Computed values

According to PBEsol0, KAsS3 [P1] has a calculated widest band gap in the vicinity of the Fermi level of 3.519 eV and a calculated E_gap (HOMO-LUMO) of 3.519 eV.

According to r2SCAN, CoIr2Ru3 [P-3m1] has a net magnetic moment μ of 0.4 Bohr magnetons per atom.

At the HISS level, Al_In in In3Pd2Sc3 [P-62m] (1 of 9 replaced) shows a mean density of states in a window of roughly ±0.4 eV centred on E_F of 0.440 states/eV per atom.

At the HSE06 level, NiCaSi2 (11-20) [P6_3/mmc] (d_slab = 7.7 Å) (remark: doubtful: it includes the strain energy of another functional's geometry) shows an E_surf of 1.1 J m⁻².

According to SOGGA, AlIn2As3 (100) [C2] (d_slab = 12.6 Å) has an EA of 4.1 eV.

At the PBEsol level, Sn3In (11-20) [P-6m2] (d_slab = 9.9 Å) (remark: doubtful: the k-mesh, or the interpolation on it, may be too coarse) shows a mean density of states in a window of roughly ±0.2 eV centred on E_F of 0.486 states/eV per atom.

According to HSE06, Ga4GeSb2Te [I-42m] has a lattice parameter along the a axis of 6.063 Å, a cell length c of 12.13 Å, a density of 5.382 g/cm3, a mean nearest-neighbour (NN) spacing of 2.545 Å and a shortest nearest-neighbor distance of 2.459 Å.

At the PBEsol level, W substituting for Ta in Ba2AlTaO6 [Fm-3m] (1 in 4) shows a M_tot per cell of 1 μB.